## tetragonal IrFe8 (110) (I4/mmm, no. 139), thickness t = 12.1 Å
DFT (PBEsol) results
electronic density of states near the Fermi level (within about 0.2 eV): 1.039 states/eV per atom
spin polarisation of the electronic states near the Fermi level: 7.04 %
max. atomic spin moment ms: 2.793 Bohr magnetons

## tetragonal AgZr2Hf (P4/mmm, no. 123)
r2SCAN meta-GGA results
remark: doubtful
average Fermi velocity: 2.616 10⁵ m/s